{"formula": "orthorhombic RbAgO₂", "sg": "Cmcm, No. 63", "case": "(100) surface, film thickness 11.6 Å", "xc": "HSE06", "IP [eV]": 4.92}
{"formula": "tetragonal TiTaRu₆", "sg": "P4/mmm, No. 123", "case": "palladium atom occupying a ruthenium lattice site (next to 8 Ru and 4 Ti), 1 of 24 replaced", "xc": "LDA", "D(E) averaged from about 0.4 eV below to about 0.4 eV above E_F [states/eV per atom]": 1.148}
{"formula": "PtSnSe", "case": "thin (100)-oriented layer, thickness ≈ 9 Å, Ge substituted for the outermost Sn", "xc": "HISS", "CBM depth below vacuum [eV]": 4.64}
{"formula": "orthorhombic HgZnSe₂", "sg": "Pmn2₁, No. 31", "case": "neutral interstitial selenium, 32-site supercell, all Δμ = 0 relative to the elemental phases", "xc": "r²SCAN+rVV10+SOC", "remark": "doubtful: it includes the strain energy of another functional's geometry", "energy of formation [eV]": 1.37}
{"formula": "rhombohedral Y₄Zn₃In", "sg": "R3̄m, No. 166", "case": "neutral interstitial helium, 32-site supercell, all Δμ = 0 relative to the elemental phases", "xc": "r2SCAN", "energy of formation [eV]": 1.97}
{"formula": "tetragonal TaCu₂Al", "sg": "P4/mmm, No. 123", "case": "(110) surface, film thickness 6.1 Å", "xc": "PBEsol", "remark": "doubtful", "D(E) averaged from about 0.2 eV below to about 0.2 eV above E_F [states/eV per atom]": 0.647}
{"formula": "tetragonal VFe₂Ni", "sg": "P4/mmm, No. 123", "case": "neutral interstitial hydrogen, periodic cell with 32 atoms", "xc": "PBEsol", "remark": "doubtful", "D(E) averaged from about 0.4 eV below to about 0.4 eV above E_F [states/eV per atom]": 0.841, "spin polarization near the Fermi level [%]": -32.24, "total magnetization of the cell [Bohr magnetons]": 19.27, "highest spin moment of any atom [Bohr magnetons]": 1.645}
{"formula": "monoclinic Sn₄GeTe₅", "sg": "C2/m, No. 12", "case": "neutral interstitial oxygen, 30-site supercell, all Δμ = 0 relative to the elemental phases", "xc": "PBEsol", "remark": "doubtful", "energy of formation [eV]": -1.06}